Computed values

Task: estimate the r2SCAN+rVV10 result for MgCp2 adsorbed on hydroxylated hexagonal La2O3(0001), with 10.0 OH per nm² (coverage 0.83 per nm², intact) (remark: not checked against measurements; partly dissociated, with a bond stretched by over 18%; one of several forms of this termination; the surface is metastable, as it has a lower form; a bond of the surface opens).
Answer: adsorption energy (negative if bound) -1.69 eV

Task: estimate the RPBE//rev-vdW-DF2 result for AlH(CH<sub>3</sub>)<sub>2</sub> adsorbed on the mixed aluminum/nickel-terminated (110) face of NiAl already covered with 5.3 CH<sub>3</sub> species per square nanometer (in-plane cell area 0.94 nm²) (remark: the same calculation in rev-vdW-DF2 missed its lab check on clean surfaces).
Answer: adsorption energy E<sub>ads</sub> (negative = bound) -0.91 eV and ΔΔE_ads vs. clean surface (positive = weaker binding) 0.16 eV

Task: estimate the RPBE//rev-vdW-DF2 result for BH<sub>3</sub>* on Br-precovered Mo(321), 6.3 Br nm⁻² (in-plane cell area 1.11 nm²) (remark: the same calculation in rev-vdW-DF2 missed its lab check on clean surfaces).
Answer: adsorption energy E<sub>ads</sub> (negative = bound) -1.59 eV and ΔΔE_ads vs. clean surface (positive = weaker binding) 0.69 eV

Q: What does RPBE-D3//r2SCAN+rVV10 give for SiMe3Cl adsorbed on bare 4H-SiC(11-20) (adsorbed as the whole molecule, 0.93 per square nanometre) (remark: the same calculation in r2SCAN+rVV10 missed its lab check; at best metastable, as a reacted form is lower in r2SCAN+rVV10)?
A: The adsorption energy (negative if bound) is -0.77 eV.

Task: estimate the r2SCAN+rVV10 result for SiMe3(NMe2) adsorbed on bare amorphous HfO2 (adsorbed as the whole molecule, 0.84 per square nanometre) (remark: not checked against measurements; one small patch, and a learned potential made the glass).
Answer: adsorption energy (negative if bound) -1.80 eV

Task: estimate the RPBE//rev-vdW-DF2 result for Ru(cymene)(tmm) adsorbed on Ru(0001) precovered with 1.9 tmm per nm² (1.59 nm² cell, cymene: p-cymene, tmm: trimethylenemethane) (remark: the same calculation in rev-vdW-DF2 missed its lab check on clean surfaces).
Answer: adsorption energy E<sub>ads</sub> (negative = bound) 0.64 eV

Q: What does RPBE//rev-vdW-DF2 give for CH4 adsorbed on Si-terminated NbSi2(10-12) precovered with 15.6 Si per nm² (1.53 nm² cell) (remark: the same calculation in rev-vdW-DF2 missed its lab check on clean surfaces; an adsorbed state may be short-lived; the layer has a lower arrangement that the search missed; the layer is metastable)?
A: The adsorption energy E<sub>ads</sub> (negative = bound) is 0.11 eV and the ΔΔE_ads vs. clean surface (positive = weaker binding) is 0.06 eV.

Task: estimate the HSE06-D3//r2SCAN+rVV10 result for AlEt3 adsorbed on hydroxylated bixbyite Y2O3(111), with 3.1 bridging OH per nm² (coverage 0.52 per nm², intact) (remark: not checked against measurements; counts from the monomer, though the vapour can be largely dimers).
Answer: adsorption energy (negative if bound) -3.12 eV

Task: estimate the rev-vdW-DF2 result for C<sub>2</sub>H<sub>6</sub> on the bare palladium (111) surface (adsorbed as the whole molecule, 0.95 per square nanometre) (remark: the same calculation in r2SCAN+rVV10 missed its lab check).
Answer: adsorption energy (negative if bound) -0.31 eV

Task: estimate the r2SCAN+rVV10 result for O<sub>3</sub> on the bare silver (111) surface (adsorbed as the whole molecule, 0.87 per square nanometre) (remark: this method missed its lab check).
Answer: adsorption energy (negative if bound) -2.14 eV

Task: estimate the RPBE//rev-vdW-DF2 result for Ir(acac)(CO)<sub>2</sub> adsorbed on the (111) surface of Ir precovered by Zn at 15.5 per nm² (1.61 nm² cell, acac: acetylacetonate) (remark: the same calculation in rev-vdW-DF2 missed its lab check on clean surfaces).
Answer: adsorption energy E<sub>ads</sub> (negative = bound) 0.42 eV

Task: estimate the rev-vdW-DF2//r2SCAN+rVV10 result for NF<sub>3</sub> on F-functionalized α-cristobalite SiO<sub>2</sub>(101) (4.9 F per nm²) (adsorbed as the whole molecule, 0.61 per square nanometre) (remark: not checked against measurements).
Answer: adsorption energy (negative if bound) -0.15 eV

Task: estimate the RPBE//rev-vdW-DF2 result for AlCl3 adsorbed on the Rh(100) surface (remark: the same calculation in rev-vdW-DF2 missed its lab check).
Answer: adsorption energy E<sub>ads</sub> (negative = bound) -1.20 eV and energy of formation from Al(s), HCl(g) and H<sub>2</sub>(g) -4.09 eV

Task: estimate the RPBE//rev-vdW-DF2 result for NiCp(NO) adsorbed on Ni/Si-terminated NiSi(111) precovered with 2.6 N(CH3)2 per nm² (in-plane cell area 1.16 nm²) (remark: the same calculation in rev-vdW-DF2 missed its lab check on clean surfaces; the layer rearranges into a higher form than its reference, and a lower one may exist; an adsorbed state may be short-lived).
Answer: adsorption energy E<sub>ads</sub> (negative = bound) 0.20 eV and ΔΔE_ads vs. clean surface (positive = weaker binding) 1.52 eV

Task: estimate the optB88-vdW//rev-vdW-DF2 result for SiHCl3 adsorbed on Si-terminated Mo3Si(110) precovered with 3.7 N(CH3)2 per nm² (1.35 nm² cell) (remark: the same calculation in rev-vdW-DF2 missed its lab check on clean surfaces; the search may have missed a lower arrangement of the layer).
Answer: adsorption energy E<sub>ads</sub> (negative = bound) -0.48 eV

Task: estimate the ωB97M-V//r2SCAN+rVV10 result for CoCp(CO)2 adsorbed on GaN(0001), with OH on three in four of the top Ga atoms and H2O on the rest (adsorbed as the whole molecule, 0.95 per square nanometre) (remark: not checked against measurements; the slab has an unscreened polarization field; the surface is metastable, as it has a lower form).
Answer: adsorption energy (negative if bound) -0.61 eV

Task: estimate the optB88-vdW//rev-vdW-DF2 result for CoCp(CO)2 adsorbed on Si-terminated CoSi2(111) precovered with 8.1 H per nm² (in-plane cell area 1.49 nm²) (remark: the same calculation in rev-vdW-DF2 missed its lab check on clean surfaces; the layer has a lower arrangement that the search missed).
Answer: adsorption energy E<sub>ads</sub> (negative = bound) -1.61 eV

Q: What does rev-vdW-DF2//r2SCAN+rVV10 give for WCl<sub>5</sub> on the bare GaAs(110) surface (adsorbed as the whole molecule, 0.74 per square nanometre) (remark: the same calculation in r2SCAN+rVV10 missed its lab check)?
A: The adsorption energy (negative if bound) is -1.54 eV.

Q: What does RPBE//rev-vdW-DF2 give for adsorbed SiCl<sub>4</sub> on the Ni-terminated δ-phase Ni<sub>2</sub>Si(100) slab (lattice parameters b < a < c) with a preadsorbed Si coverage of 15.3 nm⁻² (in-plane cell area 1.05 nm²) (remark: the same calculation in rev-vdW-DF2 missed its lab check on clean surfaces)?
A: The adsorption energy E<sub>ads</sub> (negative = bound) is 0.27 eV.

Task: estimate the r2SCAN+rVV10 result for SiH3(NMe2) adsorbed on Ge(110), with one H on each top Ge atom (adsorbed as the whole molecule, 0.74 per square nanometre) (remark: not checked against measurements).
Answer: adsorption energy (negative if bound) -0.35 eV

Task: estimate the optB88-vdW//rev-vdW-DF2 result for Ti(N(CH3)2)2Cl2 adsorbed on Si-terminated C49-TiSi2(021) (axes a < c < b) (remark: the same calculation in rev-vdW-DF2 missed its lab check; some starts fell apart, so it may be short-lived).
Answer: adsorption energy E<sub>ads</sub> (negative = bound) -1.66 eV and formation energy relative to Ti(s), CH<sub>4</sub>(g), NH<sub>3</sub>(g), HCl(g) and H<sub>2</sub>(g) -1.92 eV

Task: estimate the r2SCAN+rVV10 result for RuCp2 adsorbed on hydroxylated MgO(111), with 13.1 bridging OH per nm² (adsorbed as the whole molecule, 1.09 per square nanometre) (remark: not checked against measurements).
Answer: adsorption energy (negative if bound) -0.63 eV

Q: What does r2SCAN+rVV10 give for Cl<sub>2</sub>/a-Al<sub>2</sub>O<sub>3</sub> (7.2 F nm⁻²) (adsorbed as the whole molecule, 0.90 per square nanometre) (remark: not checked against measurements; one small patch, and a learned potential made the glass; the surface is metastable, as it has a lower form)?
A: The adsorption energy (negative if bound) is -0.55 eV.

Q: What does RPBE-D3//r2SCAN+rVV10 give for BF3 adsorbed on hydroxylated β-Ga2O3(010), with 5.8 terminal OH and 5.8 bridging OH per nm² (coverage 0.73 per nm², intact) (remark: not checked against measurements; a bond of the surface opens)?
A: The adsorption energy (negative if bound) is -1.00 eV.